| Compound | Space group | Theory | C13 [GPa] | C33 [GPa] | C44 [GPa] | ν_VRH | Aggregate compressional wave velocity VP [km s⁻¹] | Isotropic aggregate VS [km s⁻¹] |
|---|---|---|---|---|---|---|---|---|
| H4SnNBr3 | R3 | PBEsol | 10.54 | 15.29 | 7.46 | 0.341 | 2.591 | 1.273 |